Task: estimate the r2SCAN molecular dynamics result for the recoil ejection of Si from the surface of rearranged form of bare β-Si3N4(0001) (kick 25° from the outward normal at a random open azimuth to the Si atom, which has 3 Si-N bonds to the surface and lies 0.66 Å below the highest atom, 1.50 nm² cell at 0 K) (remark: not checked against measurements).
Answer: outward E_kin of SiN after escape (estimate for 19.74 eV recoil) 0.85 eV and outward E_kin of SiN after escape (estimate for 20.83 eV recoil) 1.20 eV